DFT results

Compound & Symmetry & Case & Theory & Remark & Result \\
\hline
CuNaO$_{2}$ & C2/m & (100)-oriented surface, 8.6 Å slab & DFT-PBE & - & mean nearest-neighbour distance 1.980 Å; distance between the top and bottom atomic planes of the slab 6.327 Å; minimum distance between any two atoms 1.852 Å \\
SnGe & R-3m & (0001) surface, 21.2 Å film, hydrogen-capped & PBE+D3 & doubtful: it includes the strain energy of another functional's geometry & γ (relative to bulk and molecular H$_{2}$) 0.536 J m-2 \\
InAlSc$_{4}$N$_{6}$ & Cmmm & - & PET-OMAD-S (machine-learned potential) & - & G$_{VRH}$ 140.3 GPa; Hill-averaged Young's modulus 338.9 GPa; highest zone-center phonon frequency of the computed cell 607.0 1/cm; energy relative to the composition-weighted average of Sc$_{2}$InN$_{3}$ and Sc$_{2}$AlN$_{3}$ in their I4/mmm forms 20.02 meV atom⁻¹ \\
polar orthorhombic ZrO$_{2}$ & - & (100)-oriented surface, 10.6 Å slab & HSE06@PBE & - & VBM depth below vacuum 8.32 eV \\